α-cristobalite SiO2(101) with 4.9 single silanols per nm², reaction O-H* + Ni(acac)2 → O-Ni(acac)* + Hacac (first ligand exchange), 1.63 nm² cell
functional: transition-state theory on r2SCAN+rVV10
remark: this method missed its lab check on barriers; a spin crossing wasn't calculated; its electronic state is in doubt; the products lie above the transition state
log10 k (s⁻¹) for barrier crossing from the adsorbed state, 100 °C: -0.8
log10 k (s⁻¹) for barrier crossing from the adsorbed state, 200 °C: 2.1
log10 k (s⁻¹) for barrier crossing from the adsorbed state, 300 °C: 4.0
log10 k (s⁻¹) for barrier crossing from the adsorbed state, 400 °C: 5.3

a-InGaZnO$_4$ at a low density of 5.24 g/cm³, Zn atom (bonded to 4 O; 1.93 Å from the defect) at an O vacancy (charge 0; the missing O was bonded to 2 Ga and 1 Zn; nearest metals Ga at 1.5 Å, Ga at 1.6 Å, Zn at 1.9 Å, Zn at 3.1 Å and Ga at 3.7 Å)
functional: r²SCAN
remark: not checked against measurements; a learned potential made the glass; with the core hole its sign may differ
initial-state contribution to the Zn 1s binding energy shift from the average over Zn atoms in the defect-free film: 0.44 eV
initial-state ΔBE(Zn 1s) vs. the same atom without the defect: 0.30 eV

(2×1)-reconstructed Si(100) carrying one H on every dimer atom, etch step (*Si)2(*SiH)SiH + F(g) → (*Si)2(*SiH)Si• + HF(g) (F• taking H), 1.18 nm² cell
functional: rev-vdW-DF2//r2SCAN+rVV10
remark: not checked against measurements
energy change of reaction, separated reactants to products after desorption: -2.74 eV
E(adsorbed products) − E(separated reactants): -2.89 eV
reaction energy of the product desorption step: 0.15 eV

a-HfO$_2$ (6.7 OH/nm²), C atom (bonded to 3 H and Si; one of 3 alike) of intact adsorbed SiMe3(OMe), coverage 0.84 per nm²
functional: HSE06 ΔSCF on r2SCAN+rVV10 geometries
remark: its lab check passed, but had no case like this; one small patch, and a learned potential made the glass
carbon 1s ionisation energy referred to the adsorbate-free surface's vacuum level after calibration against a single measured line: 289.02 eV

the reaction (CH3)2NNH2* → CH3N(CH2)NH2* + H* on Mo(110) precovered with 1.8 CH2CHCHCH2 per nm², 1.12 nm² cell
functional: optB88-vdW//rev-vdW-DF2
remark: the same calculation in rev-vdW-DF2 missed its lab check on clean surfaces' barriers
barrier height from the adsorbed reactant to the transition state: 0.43 eV
transition-state destabilisation relative to the clean surface, both energies referenced to the gas (positive = less stable): 0.21 eV

gaseous RuH(cymene)I, cymene: p-cymene
functional: ωB97X-D3(BJ)
molecular dipole moment: 6.71 D

sapphire (Al$_2$O$_3$), vacancy–C complex (VAl–CAl), charge +1, spin 3/2, about C1 symmetry, nucleus: C with 3 O at 1.28 to 1.29 Å, part of the defect, 6.51 Å from the atom with the most spin
functional: r2SCAN on HSE06 geometries
remark: a state with opposed spins is lower; the ground state is unsure; in a test radical the isotropic part was over 25% off the all-electron value
isotropic HFCC for ¹³C: -0.02 MHz
b(¹³C) (where A∥ = a + 2b): 0.24 MHz

H interstitial in amorphous In-Ga-Zn-O (In:Ga:Zn = 5:1:6), 162-atom sample no. 3
functional: r²SCAN
remark: a learned potential made the glass; not checked against measurements; the RPA puts such levels lower in energy
(+1/-1) transition level below the conduction band minimum (most stable site for each charge state, hydride only for charge -1): -1.22 eV
E$_C$ − ε(+1/-1) with each charge state at its lowest-energy site: -0.84 eV

gaseous AlCl2Br⁻, doublet, anion of: bromodichloroaluminium
functional: ωB97X-D3(BJ)
zero-point vibrational energy (ZPVE): 0.100 eV

cubic GaAs, Zn on the Ga site (ZnGa)
functional: DD-RSH-CAM
remark: this method missed its lab check
most positive stable charge state: 0.00 e
q$_{min}$ (lowest stable charge state): -1 e

bare (100) face of W, one impact of a neutral 15 eV He atom, incident along the normal, on a line that passes 0.46 Å from W at the top and 1.80 Å from W 1.5 Å below the top, slab at 0 K, depths below the host's highest atom, negative above it
functional: r2SCAN molecular dynamics
remark: one trajectory, not a mean
instantaneous projectile kinetic energy (t = 14.8 fs): 13.02 eV
instantaneous projectile kinetic energy (t = 17.3 fs): 13.52 eV
instantaneous projectile kinetic energy (t = 19.9 fs): 13.83 eV
instantaneous projectile kinetic energy (t = 22.4 fs): 14.01 eV
instantaneous projectile kinetic energy (t = 27.4 fs): 14.13 eV
instantaneous projectile kinetic energy (t = 29.8 fs): 14.14 eV

Ru(0001), with a full layer of H in fcc hollows, O atom (bonded to Ru; one of 2 alike) of intact adsorbed RuO4, coverage 0.99 per nm²
functional: RPBE ΔSCF on r2SCAN+rVV10 geometries
remark: not checked against measurements; at best metastable, as a reacted form is lower; a charge-transfer final state, so the main line may lie higher
O 1s BE shift (after adding the work function of the surface without adsorbates, reference: O attached to Ru in RuO$_4$ vapor): -4.98 eV

aqueous cleavage of the Al-O bond of [Al(OH)(H2O)4-OH2]²⁺ by water, 3 further explicit waters, in pure water, water exchange
functional: r2SCAN-D4/SMD//B3LYP-D4
remark: this method missed its lab check; continuum solvation is poor at so high a charge; ωB97M-V's barriers on metals are below measured ones
overall free-energy barrier ΔG‡ (25 °C, largest climb from the reactants or any earlier minimum): 35.2 kJ mol⁻¹
per-bond log10 TST rate (rate in s⁻¹) in water alone at T = 25 °C: 6.6

chlorine-passivated (2×1) reconstruction of the germanium (001) surface, outside the reaction site, reaction SiH4(g) → SiH3* + H* (dissociative adsorption) at the two atoms of one dimer (bare Ge and bare Ge), 2.56 nm² cell
functional: r2SCAN+rVV10
r(Si-Ge), bond formed, in the product geometry: 2.40 Å
r(H-Ge), bond formed, in the product geometry: 1.53 Å

4H-SiC, H–Mg complex ($\mathrm{H_{i}}$–$\mathrm{Mg_{Si}}$), 4H polytype, charge +1, spin 1, on the quasi-cubic site of Si, about Cs symmetry, nucleus: Si with 4 C at 1.85 to 1.88 Å, 1.85 Å from the atom with the most spin, mean of 2 alike
functional: r2SCAN on HSE06 geometries
N↑ − N↓ in the atom's Voronoi cell: -0.002 electrons

gas-phase dissociative electron attachment e⁻ + InMe2(NiPr2) → InMe(NiPr2)⁻ + CH3
functional: r2SCAN-D4//ωB97X-D3(BJ)
remark: not checked against measurements
thermochemical reaction threshold ΔE(0 K): 0.90 eV